DFT results

We ran r2SCAN + Landauer transport on Cl at the Σ5 (310)[001] symmetric tilt grain boundary in bcc Mo (substituting for Mo, 1.27 solute atoms per nm²) (remark: this method missed its lab check on pure metals' clean boundaries; may not be converged) and found that its specific resistance added to the clean boundary's is 0.193 fΩ m², its specific resistance is 0.861 fΩ m², its mean electron reflection probability is 51.4 % and its Landauer conductance per area is 0.5965 ×10¹⁵ S/m².
We ran PBEsol + Landauer transport on Cl at the Σ5 (210)[001] symmetric tilt grain boundary in fcc Cu (substituting for Cu, 1.17 solute atoms per nm²) (remark: the same calculation in r2SCAN missed its lab check on pure metals' clean boundaries; may not be converged) and found that its specific resistance added to the clean boundary's is 0.173 fΩ m², its specific resistance is 0.312 fΩ m², its mean electron reflection probability is 26.6 % and its Landauer conductance per area is 0.8516 ×10¹⁵ S/m².
When Cl substituting for Ni at the Σ3 (112)[1-10] symmetric tilt grain boundary in CsCl-type NiAl (2.49 solute atoms per nm²) is calculated with r2SCAN + Landauer transport (remark: this method missed its lab check on pure metals' clean boundaries; the solute changed the boundary's structure), the specific resistance added to the clean boundary's is 0.505 fΩ m², the specific resistance is 0.795 fΩ m², the mean electron reflection probability is 45.4 % and the Landauer conductance per area is 0.5714 ×10¹⁵ S/m².
We ran r2SCAN + Landauer transport on B impurity at the hcp Ru (10-12)[1-210] symmetric tilt GB (interstitial occupancy, solute areal density of 1.46×10¹⁴ cm⁻²) (remark: this method missed its lab check on pure metals' clean boundaries; may not be converged) and found that its specific resistance added to the clean boundary's is -0.015 fΩ m², its specific resistance is 0.529 fΩ m², its mean electron reflection probability is 47.9 % and its Landauer conductance per area is 0.9067 ×10¹⁵ S/m².